Computed values

LiHgB3O6 in P21/c by HSE06, of the electrons alone, at long wavelengths -> birefringence 0.217